Simulation summary

Nb2MoVS8 in P-6m2
functional: vdW-DF-cx
DOS near EF (about ±0.4 eV): 0.511 states/eV per atom
electron spin polarization in an energy window around EF: -3.85 %
largest on-site spin moment: 0.740 μ_B

In2PSb in P3m1, Sn replacing P, substituted fraction x = 1/9
functional: HSEsol
DOS near EF (about ±0.4 eV): 0.146 states/eV per atom

Nb2Sn in I4/mmm, neutral Sn vacancy defect, 27 atoms/cell
functional: r²SCAN+D3(BJ)-ATM+SOC
DOS near EF (about ±0.4 eV): 0.670 states/eV per atom

Pt11Al5 in P2/m, neutral Pt vacancy defect (site 5 of 7), 32 atoms/cell
functional: mBEEF
DOS near EF (about ±0.4 eV): 0.357 states/eV per atom

Mn2Fe2Co in I4/mmm
functional: DFT (r2SCAN)
DOS near EF (about ±0.4 eV): 0.719 states/eV per atom
electron spin polarization in an energy window around EF: 38.99 %
largest on-site spin moment: 2.947 μ_B

SrCu3 in C2/m
functional: hybrid DFT (HSE06)
DOS near EF (about ±0.4 eV): 0.353 states/eV per atom

Cu2Al3 in P-3m1, Rh replacing Cu, substituted fraction x = 1/18
functional: AM05
DOS near EF (about ±0.4 eV): 0.251 states/eV per atom

GaSn2Sb in I-42d, Pb substituting for Ga, 1 in 8
functional: BEEF-vdW
DOS near EF (about ±0.4 eV): 0.194 states/eV per atom

Ca2CuO3 in Immm, Te replacing Cu, substituted fraction x = 1/5
functional: rev-vdW-DF2
DOS near EF (about ±0.4 eV): 0.141 states/eV per atom

Hf4C2AsTe in P-6m2, P substituting for C, 1 in 8
functional: r²SCAN+SOC
DOS near EF (about ±0.4 eV): 0.262 states/eV per atom

Ca2Pt3Sn in R-3m, Al replacing Pt, substituted fraction x = 1/12
functional: DFT (PBEsol)
DOS near EF (about ±0.4 eV): 0.457 states/eV per atom

Fe15Co in Pm-3m
functional: DFT (r2SCAN)
DOS near EF (about ±0.4 eV): 0.706 states/eV per atom
electron spin polarization in an energy window around EF: -60.54 %
largest on-site spin moment: 2.806 μ_B

NbW5CN5 in Pm
functional: DFT (PBEsol)
DOS near EF (about ±0.4 eV): 0.411 states/eV per atom

Ti3Rh6FeCo2 in C2/m
functional: DFT (r2SCAN)
remark: not the ground state; doubtful: it relaxed to a cell whose proportions differ from the given one's by over 8%
DOS near EF (about ±0.4 eV): 0.603 states/eV per atom
electron spin polarization in an energy window around EF: -48.65 %
Voigt–Reuss–Hill shear modulus: 83.76 GPa
Hill Young's modulus EH: 222.3 GPa
frequency of the highest optical mode at Γ in the computed cell: 282.9 1/cm
largest on-site spin moment: 3.375 μ_B

Sc2CoAs in Amm2, Zn replacing As, substituted fraction x = 1/6
functional: N12
DOS near EF (about ±0.4 eV): 0.725 states/eV per atom

Pd3Sb2S2 in I213, neutral Sb-on-S antisite, 28-atom cell
functional: DFT (PBEsol)
DOS near EF (about ±0.4 eV): 0.356 states/eV per atom